With DFT-r2SCAN, we obtain for F occupying an off-center position inside the Si vacancy in NiSi (Pnma) (MnP-type, supercell with 96 lattice sites) (remark: not checked against measurements) a site preference energy (by which it's more stable than F off-centre on a vacant Ni site, in the Si-rich limit) of 0.22 eV and a site preference energy (by which it's more stable than interstitial F, in the Si-rich limit) of 0.85 eV.